{"compound": "ScInN2", "space_group": "P4/nmm, #129", "method": "DFT (r2SCAN)", "heat of formation [eV/atom]": -1.1}
{"compound": "SnPtS2TeSe", "space_group": "C2/m, #12", "method": "r²SCAN+rVV10", "remark": "doubtful: it includes the strain energy of another functional's geometry", "heat of formation [eV/atom]": -0.5}
{"compound": "vanadium digermanide", "space_group": "Fddd, #70", "method": "PET-OMAD-S (machine-learned potential)", "heat of formation [eV/atom]": -0.3}
{"compound": "NbTaAl6", "space_group": "P4/mmm, #123", "method": "vdW-DF-C09", "remark": "doubtful: it includes the strain energy of another functional's geometry", "heat of formation [eV/atom]": -0.4}
{"compound": "Ga2Al2P3Sb", "space_group": "R3m, #160", "method": "hybrid DFT (HSE06)", "heat of formation [eV/atom]": -0.5}
{"compound": "Mg4AsSe2Cl", "space_group": "I4/mmm, #139", "method": "DFT-PBEsol", "heat of formation [eV/atom]": -1.1}
{"compound": "Zr3TiO8", "space_group": "P-43m, #215", "method": "DFT-PBEsol", "heat of formation [eV/atom]": -3.4}
{"compound": "NbAg4", "space_group": "I4/m", "method": "optB86b-vdW", "remark": "doubtful: it includes the strain energy of another functional's geometry", "heat of formation [eV/atom]": 0.3}
{"compound": "Sc4CNO2", "space_group": "I4/mmm, #139", "method": "DFT-PBEsol", "heat of formation [eV/atom]": -2.3}
{"compound": "AuPAs", "space_group": "P3m1", "method": "DFT (r2SCAN)", "heat of formation [eV/atom]": 0.1}
{"compound": "Bi2S2Te", "space_group": "C2/m, #12", "method": "HSE06+D3(BJ)", "heat of formation [eV/atom]": -0.3}
{"compound": "RbAuH2I4", "space_group": "I222, #23", "method": "DFT (LDA)", "heat of formation [eV/atom]": -0.6}